Calculated properties

lutetium boride LuB12 [Fm-3m]; SCAN+rVV10; V/N: 7.9 Å3/atom
VMn [Imma]; LDA; formation energy from the elements: -0.24 eV atom⁻¹